{"compound": "alpha-titanium", "system": "(0001) in-plane biaxial strain of -2.4%, no out-of-plane cell relaxation", "method": "r²SCAN", "c-axis resistivity–mean free path product [10⁻¹⁶ Ω m²]": 9.938, "strain energy [meV/atom]": 17.80, "mean in-plane stress (negative in compression) [GPa]": -7.312}
{"compound": "wurtzite BP", "space_group": "P63mc", "system": "at 2 GPa", "method": "WC", "electron band mass [m_0]": 0.34, "experiment": "BP (zincblende, F-43m) at ambient pressure: electron mass 0.67 m_e (300 K)"}